DFT results

amorphous InGaZnO4 generated with a cooling rate of 270 K/ps, O vacancy (charge +2) by r²SCAN (remark: not checked against measurements; a learned potential made the glass; without the cell's charged background, about 0.2 eV higher per unit of positive charge; with the core hole its sign may differ; some sites aren't minima in HSE06; some sites include a lasting rearrangement of the glass) → initial-state O 1s binding energy shift (averaged over O atoms within 4 Å of the defect, relative to the same atoms in the defect-free structure, mean of 32 sites) 0.19 eV, O 1s core-level shift ΔEB in the initial-state approximation, averaged over all O within 4 Å of the defect and referenced to those atoms without the defect (lowest value among 32 sites) -0.13 eV, initial-state O 1s binding energy shift (averaged over O atoms within 4 Å of the defect, relative to the same atoms in the defect-free structure, maximum of 32 sites) 0.49 eV